1. monoclinic KRe2O4F7 [P2/c, No. 13]: G0W0 from r²SCAN, before the exciton theoretical E_g (G0W0, no excitonic correction) 6.54 eV
2. monoclinic CaAl2O4 [P21/m, No. 11]: G0W0 from r²SCAN, before the exciton theoretical E_g (G0W0, no excitonic correction) 8.23 eV